DFT results

Be3LiNa2As3 (P-6m2)
functional: r2SCAN+rVV10
density: 3.17 g/cm³
E_compound − E_competing phases: 33 meV/atom
cohesion energy: 3.26 eV/atom

AlGaFe (I4mm)
functional: r²SCAN
mean atomic volume: 13 Å3/atom